{"compound": "Ia-3 In2O3(100) on P-1 Ca2V2O7(101)", "method": "r2SCAN+rVV10 with HSE06 band edges", "valence band lineup (In2O3 measured from Ca2V2O7) [eV]": 0.287, "conduction band lineup (In2O3 measured from Ca2V2O7) [eV]": -1.62}
{"compound": "Imma BaAg2(011) on P63/mmc AuSn(10-11)", "method": "r2SCAN+rVV10", "closest atomic contact across the interface [Å]": 2.67}
{"compound": "ordered ZnTe0.125Se0.25S0.625", "space_group": "I-4, #82", "method": "DFT-r2SCAN", "ΔEf [eV per atom]": -0.9}
{"compound": "orthorhombic AlGaN2(110) [wurtzite (10-10)] on an orthorhombic SiB3(110) substrate", "method": "r2SCAN+rVV10 with HSE06 band edges", "valence band lineup (AlGaN2 measured from SiB3) [eV]": -2.02, "conduction band lineup (AlGaN2 measured from SiB3) [eV]": 0.175}
{"compound": "P4/nmm CuMnAs(100) on Pmn21 Cu3AsS4(010)", "method": "r2SCAN+rVV10", "closest atomic contact across the interface [Å]": 2.30, "interface dipole (ID) [eV]": -0.554}
{"compound": "In0.8125Al0.125Ga0.0625As/In0.25Al0.75As0.25Sb0.75 interface, (001) orientation, at the in-plane lattice constant of In0.25Al0.75As0.25Sb0.75", "method": "HSE06 + SOC", "conduction band lineup (In0.25Al0.75As0.25Sb0.75 measured from In0.8125Al0.125Ga0.0625As) [eV]": 1.22, "valence band lineup (In0.8125Al0.125Ga0.0625As measured from In0.25Al0.75As0.25Sb0.75) [eV]": -0.169, "computed band gap of In0.8125Al0.125Ga0.0625As [eV]": 0.384, "computed band gap of In0.25Al0.75As0.25Sb0.75 [eV]": 1.44}
{"compound": "molybdenum nickel phosphide Mo2Ni3P", "space_group": "R-3m, #166", "method": "DFT-r2SCAN", "shear modulus [GPa]": 140, "tensile modulus [GPa]": 358}
{"compound": "orthorhombic Y3Ge4(001)/cubic SrO(100) contact", "method": "r2SCAN+rVV10 with HSE06 band edges", "remark": "this method failed a lab check: a barrier's change between two metals on one substrate", "Ec − EF at the interface [eV]": 0.934, "EF − Ev at the interface [eV]": 3.84}